Calculated properties

When the decomposition of surface-bound MoI2 to surface-bound MoI and I on Mo(110) with 10.7 coadsorbed N atoms per nm² (1.12 nm² cell) is calculated with harmonic transition-state theory on r2SCAN+rVV10//rev-vdW-DF2 (remark: the same calculation in rev-vdW-DF2 missed its lab check on clean surfaces' barriers; the layer rearranges into a lower form than its reference; the surface itself rearranges; the layer has a lower arrangement that the search missed; the barrier may be too high, as the path starts above the reactants' lowest state; the layer rearranges into a higher form than its reference, and a lower one may exist), the log10 of the backward rate constant in s⁻¹ (300 °C, per site at unit coverages) is -0.5.
We ran harmonic transition-state theory on RPBE//rev-vdW-DF2 on the reaction hfac* + H2O* → Hhfac* + OH* on Ru(0001) (Hhfac: hexafluoroacetylacetone (enol), hfac: hexafluoroacetylacetonate) and found that its log10 of the backward rate constant in s⁻¹ (300 °C, per site at unit coverages) is 11.9.